Calculated properties

Compound, Space group, Functional, net magnetisation with non-collinear spins allowed [μB per formula unit]
rhombohedral Cu8W3MoTc4O24, R-3, "r2SCAN+U, by a search for non-collinear orders", 0.00
MnZrN2, P3m1, "r2SCAN, by a search for non-collinear orders", 0.00
MnC4N6, Pnnm, "r2SCAN, by a search for non-collinear orders", 0.00
Mn3B4, Immm, "LDA, by a search for non-collinear orders", 2.10
MgTi4V7O16, R-3m, "r2SCAN+U, by a search for non-collinear orders", 0.00
Fe3MoO6, P-1, "r2SCAN+U, by a search for non-collinear orders", 0.00
hexagonal FeOF, P63/mmc, "r2SCAN+U, by a search for non-collinear orders", 0.00
tetragonal Ba8MgCr2TiRu4O24, P4/mmm, "r2SCAN, by a search for non-collinear orders", 4.41
trigonal Mn3N4, P-3m1, "r2SCAN+rVV10, by a search for non-collinear orders", 3.26
Mg8Fe2O11, C222, "r2SCAN, by a search for non-collinear orders", 0.00
Cu5FeAlRh5O13, P3m1, "r2SCAN+U, by a search for non-collinear orders", 0.00
cubic Li3Mg2Mo3O8, I213, "r2SCAN+U, by a search for non-collinear orders", 0.00